| formula | space group | case | functional | remark | result |
|---|---|---|---|---|---|
| Ni3P2 | P-4m2, No. 115 | uniaxial [100] strain of +1% | hybrid DFT (HSE06) | - | DOS near EF (about ±0.2 eV) 0.415 states/eV per atom; strain energy -0.307 meV atom⁻¹; longitudinal stress in uniaxial tension (+) or compression (−) -0.303 GPa |
| AuGaSeTe | P-6m2, No. 187 | lattice parameters set to InGaSeTe values | rev-vdW-DF2 | - | DOS near EF (about ±0.2 eV) 0.367 states/eV per atom |
| MnPtFe4 | Cmmm, No. 65 | - | HISS | - | DOS near EF (about ±0.2 eV) 0.325 states/eV per atom; spin polarisation near the Fermi level -30.84 %; maximum local spin moment 4.224 Bohr magnetons |
| PdSn4 | Ccce, No. 68 | - | OFR2 | doubtful | DOS near EF (about ±0.2 eV) 0.411 states/eV per atom |
| V3Cr5 | P4/mmm | - | rMS-RPBEl | - | DOS near EF (about ±0.2 eV) 0.618 states/eV per atom |
| CoNb6 | I4/mmm, No. 139 | uniaxial [001] strain of +1.5% | DFT-PBEsol | - | DOS near EF (about ±0.2 eV) 1.074 states/eV per atom; strain energy 2.136 meV atom⁻¹; longitudinal stress in uniaxial tension (+) or compression (−) 2.854 GPa |
| YCuZnIn2 | I4mm, No. 107 | - | DFT (LDA) | - | DOS near EF (about ±0.2 eV) 0.431 states/eV per atom |
| Ta5Ag3 | C2/m, No. 12 | lattice parameters set to Mo5Ag3 values | DFT (LDA) | - | DOS near EF (about ±0.2 eV) 0.774 states/eV per atom |
| MoPt2 | Immm, No. 71 | at p = 8 GPa | revTPSS | - | DOS near EF (about ±0.2 eV) 0.588 states/eV per atom; average Fermi velocity 5.527 10⁵ m/s |
| BaCu4As2 | R-3m, No. 166 | -1.6% isotropic strain within the (0001) plane | DFT (LDA) | - | DOS near EF (about ±0.2 eV) 0.293 states/eV per atom |
| U3Fe2NiAl3 | P-62m, No. 189 | - | vdW-DF-cx+SOC | - | DOS near EF (about ±0.2 eV) 1.683 states/eV per atom; maximum local spin moment 1.043 Bohr magnetons; largest orbital moment magnitude on any atom 1.059 Bohr magnetons |
| Mn6CN2 | P-31m, No. 162 | at p = 10 GPa | rev-vdW-DF2+SOC | - | DOS near EF (about ±0.2 eV) 0.989 states/eV per atom; maximum local spin moment 1.614 Bohr magnetons; largest orbital moment magnitude on any atom 0.008 Bohr magnetons |
| Sn2SeTe | Pmn21, No. 31 | lattice parameters set to Ge2SeTe values | r2SCAN+rVV10 | - | DOS near EF (about ±0.2 eV) 0.057 states/eV per atom |
| MgZn8 | I4/mmm, No. 139 | - | DFT-PBEsol | - | DOS near EF (about ±0.2 eV) 0.299 states/eV per atom |
| LaMn2 | Fd-3m, No. 227 | - | DFT (r2SCAN) | not the ground state | DOS near EF (about ±0.2 eV) 1.074 states/eV per atom; spin polarisation near the Fermi level -48.77 %; Hill shear modulus 26.44 GPa; VRH Young's modulus 64.94 GPa; C11 65.90 GPa; C12 26.73 GPa |
| ZrCo2Ga Heusler alloy | - | -1% isotropic strain within the (001) plane | DFT-PBEsol | - | DOS near EF (about ±0.2 eV) 0.508 states/eV per atom; average Fermi velocity 2.844 10⁵ m/s; spin polarisation near the Fermi level 54.79 %; maximum local spin moment 0.548 Bohr magnetons; E_MCA (positive: easy axis, negative: easy plane) -0.002 meV atom⁻¹; magnetocrystalline anisotropy energy per unit volume (positive values favor an easy axis) -0.022 MJ/m³ |
| ZrAu3 | Pmmn, No. 59 | +3% isotropic strain within the (010) plane | DFT (LDA) | - | DOS near EF (about ±0.2 eV) 0.545 states/eV per atom |
| Pt7Al3 | C2/m | - | DFT (r2SCAN) | - | DOS near EF (about ±0.2 eV) 0.396 states/eV per atom |
| Pd2Sn3 | P63/mmc, No. 194 | - | hybrid DFT (HSE06) | - | DOS near EF (about ±0.2 eV) 0.267 states/eV per atom |
| Sr6AgIn | I4/mmm, No. 139 | uniaxial [110] strain of +1.5%, laterally clamped | DFT (r2SCAN) | - | DOS near EF (about ±0.2 eV) 0.963 states/eV per atom; strain energy 0.671 meV atom⁻¹; longitudinal stress in uniaxial tension (+) or compression (−) 0.451 GPa |
| In3AuAl3Ge2 | P-62m | - | hybrid DFT (HSE06) | doubtful | DOS near EF (about ±0.2 eV) 0.314 states/eV per atom |
| La2NiLiGe4 | Amm2, No. 38 | - | DFT-PBEsol | - | DOS near EF (about ±0.2 eV) 0.344 states/eV per atom |
| Ir2Co3 | I4/mmm, No. 139 | - | MVS | - | DOS near EF (about ±0.2 eV) 0.975 states/eV per atom; spin polarisation near the Fermi level -48.87 %; maximum local spin moment 1.957 Bohr magnetons |
| CrFe5Pd2 | I4/mmm, No. 139 | - | DFT (r2SCAN) | doubtful: the cells may be in different spin or electronic states, so their differences needn't come from the stated change | DOS near EF (about ±0.2 eV) 0.469 states/eV per atom; spin polarisation near the Fermi level 6.59 %; maximum local spin moment 3.189 Bohr magnetons; element-resolved orbital moment for the most magnetic element -0.026 Bohr magnetons |